Calculated properties

Task: estimate the r²SCAN0 result for Cs8Na4La4H8OF14 (space group Pmm2).
Answer: computed band gap including spin-orbit coupling 4.82 eV, calculated density 4.10 g cm⁻³ and ΔE vs. competing phases 92 meV/atom

Task: estimate the HSEsol result for triclinic Sn12Al23AgTe12 (space group P1).
Answer: computed band gap including spin-orbit coupling 0.48 eV, calculated density 4.32 g cm⁻³ and ΔE vs. competing phases 94 meV/atom

Q: What does HSE06+D3 give for triclinic Re8AgTe8Se8Cl31 (space group P1)?
A: The computed band gap including spin-orbit coupling is 2.44 eV, the calculated density is 4.93 g cm⁻³ and the ΔE vs. competing phases is 17 meV/atom.

Q: What does r²SCANh give for orthorhombic Ti7Hf15RhBiO48 (space group Cmm2)?
A: The computed band gap including spin-orbit coupling is 2.39 eV, the calculated density is 8.00 g cm⁻³ and the ΔE vs. competing phases is 60 meV/atom.

Task: estimate the HSE06 result for tetragonal RuCa39O40 (space group P4/m).
Answer: computed band gap including spin-orbit coupling 3.57 eV

Task: estimate the HSE06 result for triclinic Ta3IrIn3Bi8AsO28 (space group P1).
Answer: computed band gap including spin-orbit coupling 1.85 eV, calculated density 8.90 g cm⁻³ and ΔE vs. competing phases 38 meV/atom

Q: What does HSE06 give for trigonal Zr6Hf6Mg2CaLi18N24 (space group P-3m1)?
A: The computed band gap including spin-orbit coupling is 2.09 eV.

Task: estimate the r²SCANh result for triclinic IrSn7TiGa15O40 (space group P1).
Answer: computed band gap including spin-orbit coupling 1.75 eV, calculated density 6.02 g cm⁻³ and ΔE vs. competing phases 95 meV/atom

Task: estimate the HSEsol result for monoclinic SnTiAl7Ba16Sb7S40 (space group Cm).
Answer: computed band gap including spin-orbit coupling 1.83 eV, calculated density 4.09 g cm⁻³ and ΔE vs. competing phases 8 meV/atom

Task: estimate the LAK result for monoclinic Mg19Ca20Ba20Si3P38 (space group Cm).
Answer: computed band gap including spin-orbit coupling 0.91 eV

Q: What does r²SCANh give for monoclinic Nb3Y2CeO12 (space group C2/c)?
A: The computed band gap including spin-orbit coupling is 1.93 eV, the calculated density is 5.74 g cm⁻³ and the ΔE vs. competing phases is 5 meV/atom.

Task: estimate the HSE06 result for Sr12BiTa7O32 (space group P1).
Answer: computed band gap including spin-orbit coupling 3.66 eV, calculated density 6.27 g cm⁻³ and ΔE vs. competing phases 51 meV/atom

Task: estimate the HSE06 result for monoclinic SnAl3ScMgNa6O12 (space group C2).
Answer: computed band gap including spin-orbit coupling 5.60 eV

Task: estimate the HSE06 result for monoclinic Ga8La16AsN23 (space group P2).
Answer: computed band gap including spin-orbit coupling 1.99 eV

Q: What does HSE06 give for triclinic Hf15PdO32 (space group P1)?
A: The computed band gap including spin-orbit coupling is 3.27 eV.

Task: estimate the HSE06 result for trigonal Ga2ScLu3Sr9O18 (space group P-3c1).
Answer: computed band gap including spin-orbit coupling 5.00 eV

Task: estimate the HSE06 result for tetragonal RuZn8Mg31O40 (space group P4/m).
Answer: computed band gap including spin-orbit coupling 2.15 eV

Task: estimate the HSE06 result for triclinic Zr15Pd2Mg31O64 (space group P1).
Answer: computed band gap including spin-orbit coupling 2.47 eV

Task: estimate the HSE06 result for Bi3NiGe2Sb3O18 (space group P321).
Answer: computed band gap including spin-orbit coupling 1.97 eV

Q: What does HSE06 give for cubic In15FeP16 (space group I-43m)?
A: The computed band gap including spin-orbit coupling is 1.30 eV.

Q: What does HSE06 give for cubic AlIn7As8 (space group P2_13)?
A: The computed band gap including spin-orbit coupling is 0.60 eV.

Task: estimate the r²SCANh result for tetragonal Zn16RuGe8Si7As32 (space group P-4).
Answer: computed band gap including spin-orbit coupling 1.17 eV, calculated density 5.12 g cm⁻³ and ΔE vs. competing phases 26 meV/atom

Q: What does HSE06 give for cubic ScMg6AgS8 (space group Fm-3m)?
A: The computed band gap including spin-orbit coupling is 3.08 eV.

Task: estimate the HSE06 result for monoclinic Mo2InCuO8 (space group C2/m).
Answer: computed band gap including spin-orbit coupling 3.61 eV

Task: estimate the r²SCANh result for monoclinic Pt31GeS32 (space group Cm).
Answer: computed band gap including spin-orbit coupling 0.80 eV, calculated density 9.93 g cm⁻³ and ΔE vs. competing phases 56 meV/atom

Q: What does HSE06 give for monoclinic NbTi8Al15O40 (space group Pm)?
A: The computed band gap including spin-orbit coupling is 1.47 eV, the calculated density is 3.83 g cm⁻³ and the ΔE vs. competing phases is 40 meV/atom.

Q: What does r²SCANh give for rhombohedral Ir15Pd2Ag15S32 (space group R-3m)?
A: The computed band gap including spin-orbit coupling is 0.99 eV, the calculated density is 7.65 g cm⁻³ and the ΔE vs. competing phases is 23 meV/atom.

Task: estimate the HSEsol result for rhombohedral Al14Ga13Ge2As27 (space group R3).
Answer: computed band gap including spin-orbit coupling 1.13 eV, calculated density 4.56 g cm⁻³ and ΔE vs. competing phases 26 meV/atom

Q: What does r²SCANh give for triclinic TaIrSn14Ti4O40 (space group P-1)?
A: The computed band gap including spin-orbit coupling is 1.69 eV, the calculated density is 6.86 g cm⁻³ and the ΔE vs. competing phases is 30 meV/atom.

Task: estimate the HSE06 result for trigonal W2Tl6TeO18 (space group P321).
Answer: computed band gap including spin-orbit coupling 1.95 eV

Q: What does HSE06 give for tetragonal Al5Zn6Mg4Li4NaTe20 (space group I-4)?
A: The computed band gap including spin-orbit coupling is 2.44 eV.

Q: What does r²SCANh give for tetragonal Sn4HgMg3As8 (space group P-4)?
A: The computed band gap including spin-orbit coupling is 0.84 eV, the calculated density is 5.06 g cm⁻³ and the ΔE vs. competing phases is 1 meV/atom.